Computed values

formula, system, method, remark, lower bound on log10[r(Ru(0001))/r(fluorinated Si3N4)] at 150 °C, upper limit of the common logarithm of the uptake rate on Ru(0001) relative to fluorine-terminated Si3N4 at 150 °C
bare Ru(0001) versus amorphous Si3N4 with 4.3 F and 4.3 NH per nm², "initial uptake of bis(cyclopentadienyl)ruthenium with no inhibitor, precursor at 10 Pa", transition-state theory on rev-vdW-DF2//r²SCAN+rVV10 (no better than guessing on published processes), "this method missed its lab check on sticking probabilities; first steps on ideal surfaces, not a film's selectivity; one patch of a glass that a learned potential made; the limits are for a further step that takes 1 s or no time; the slab has a lower form; this approach missed its lab check on selectivity; uptake on Ru(0001) may be too high; uptake on fluorinated Si3N4 may be too high", 25.2, 27.5